r²SCAN+rVV10 gives H at the Cu(111)/h-BN interface (coherent, 2 BN layers) (1 solute per 0.66 nm², 1:1 surface unit cell match, twist angle 0°, BN strain 0.7% and 0.7%) (remark: not checked against measurements; an idealized interface, with no sites tried inside the BN; may not be fully relaxed; includes a transfer of charge that parted faces wouldn't have) an E_seg,FS (interstitial site in bulk Cu, solute on the BN fracture surface, negative if favourable) of 1.83 eV.